C13H13BrO3S (space group P-1) / r²SCAN+rVV10 / average electron effective mass 6.10 m_e